First-principles data

crystal  space group  case  functional  result
LaCrSe3(010) surface  Pnma, orthorhombic  thickness t = 5.9 Å  PBEsol+DMFT  max. long-lived d moment (PM state) 3.286 μ_B; highest instantaneous on-site magnetic moment of the d electrons 3.508 μ_B
Co2PtNiAl4  R-3m, rhombohedral  neutral Al-on-Pt antisite, 32-atom host supercell  PBEsol+DMFT  max. long-lived d moment (PM state) 0.397 μ_B; highest instantaneous on-site magnetic moment of the d electrons 1.358 μ_B
CrHfAs2  P-3m1  -  PBEsol+DMFT  max. long-lived d moment (PM state) 3.264 μ_B; highest instantaneous on-site magnetic moment of the d electrons 3.520 μ_B
PdNi5Se8  I-4m2, tetragonal  -  PBEsol+DMFT  max. long-lived d moment (PM state) 0.113 μ_B; highest instantaneous on-site magnetic moment of the d electrons 1.090 μ_B
NiBi2O6  P4_2/mnm, tetragonal  -  PBEsol+DMFT  max. long-lived d moment (PM state) 1.775 μ_B; highest instantaneous on-site magnetic moment of the d electrons 1.848 μ_B
2H-BaNiO3  P6_3/mmc, hexagonal  -  PBEsol+DMFT  max. long-lived d moment (PM state) 0.008 μ_B; highest instantaneous on-site magnetic moment of the d electrons 1.176 μ_B
HfZrTi2N4  R-3m, rhombohedral  -  PBEsol+DMFT  max. long-lived d moment (PM state) 0.094 μ_B; highest instantaneous on-site magnetic moment of the d electrons 1.430 μ_B
Nb4NiP  P4/mcc, tetragonal  -  PBEsol+DMFT  max. long-lived d moment (PM state) 0.055 μ_B; highest instantaneous on-site magnetic moment of the d electrons 1.742 μ_B; quasiparticle mass renormalization 1.138
FeRhPdZn  F-43m, cubic  neutral Rh vacancy, 32-atom host supercell  PBEsol+DMFT  max. long-lived d moment (PM state) 2.921 μ_B; highest instantaneous on-site magnetic moment of the d electrons 3.024 μ_B
NbCoNiAl  F-43m  neutral Ni vacancy, 32-atom cell  PBEsol+DMFT  max. long-lived d moment (PM state) 0.610 μ_B; highest instantaneous on-site magnetic moment of the d electrons 1.728 μ_B
CoCu2Al3(11-20) surface  P3m1, trigonal  thickness t = 5.4 Å  PBEsol+DMFT  max. long-lived d moment (PM state) 0.929 μ_B; highest instantaneous on-site magnetic moment of the d electrons 1.562 μ_B; quasiparticle mass renormalization 2.037
ZnMoF6(11-20) surface  R-3, rhombohedral  thickness t = 5.2 Å  PBEsol+DMFT  max. long-lived d moment (PM state) 1.893 μ_B; highest instantaneous on-site magnetic moment of the d electrons 2.124 μ_B
FeNi5P  P4/mmm, tetragonal  substitutional Mn on the Fe site, substituted fraction x = 1/4  PBEsol+DMFT  max. long-lived d moment (PM state) 3.761 μ_B; highest instantaneous on-site magnetic moment of the d electrons 3.881 μ_B
ScZrRuIr  Imm2, orthorhombic  -  PBEsol+DMFT  max. long-lived d moment (PM state) 0.059 μ_B; highest instantaneous on-site magnetic moment of the d electrons 1.453 μ_B; quasiparticle mass renormalization 1.067
TiPt5P  P4/mmm, tetragonal  substitutional Cl on the P site, substituted fraction x = 1/4  PBEsol+DMFT  max. long-lived d moment (PM state) 0.098 μ_B; highest instantaneous on-site magnetic moment of the d electrons 1.556 μ_B
MgFe6P4  P-6m2, hexagonal  substitutional As on the P site (6-fold site), substituted fraction x = 1/12  PBEsol+DMFT  max. long-lived d moment (PM state) 0.501 μ_B; highest instantaneous on-site magnetic moment of the d electrons 1.759 μ_B